{"formula": "hydroxylated monoclinic HfO2(-111), with 2.3 terminal OH and 2.3 bridging OH per nm²", "case": "surface Hf atom (bonded to 6 O and H, and to C of the adsorbate; 1.6 Å below the adsorbate-free surface's top heavy atom) beside intact adsorbed ZnEt2, coverage 0.76 per nm²", "xc": "HSE06 ΔSCF on r2SCAN+rVV10 geometries", "remark": "its lab check passed, but had no case like this; less sure for a transition metal in a compound", "core-level Hf 4f7/2 binding-energy shift (relative to the substrate's own line) [eV]": 0.10}
{"formula": "(101) surface of α-cristobalite SiO2 with a single-silanol density of 4.9 nm⁻²", "case": "Hf atom (in C6H20Hf2N3O3; bonded to 2 O and 3 N) of the adsorbed product of the step Hf-O-H* + Hf(NMe2)4 → Hf-O-Hf(NMe2)3* + HNMe2 (earlier: HfCl4 binds at O-H and loses Cl as HCl, then H2O replaces the grafted group's Cl with OH, releasing HCl (three times)), surface coverage 0.61 nm⁻²", "xc": "r2SCAN ΔSCF on r2SCAN+rVV10 geometries", "remark": "not checked against measurements; the product may have lower forms; less sure for a transition metal in a compound", "core-level Hf 4f7/2 binding-energy shift (relative to Hf bonded to 4 N in gaseous Hf(NMe2)4) [eV]": 0.54, "initial-state part of the Hf 4f7/2 shift (relative to Hf bonded to 4 N in gaseous Hf(NMe2)4) [eV]": 1.02, "final-state (screening) part of the Hf 4f7/2 shift (relative to Hf bonded to 4 N in gaseous Hf(NMe2)4) [eV]": -0.48}